Calculated properties

According to PBEsol0, ordered Sc0.5In0.25Al0.25N in Pmmm (remark: doubtful: it includes the strain energy of another functional's geometry) has an excess enthalpy over a mechanical mixture of Pmmm Sc3AlN4 and Pmmm In3AlN4 of 10.20 meV/atom.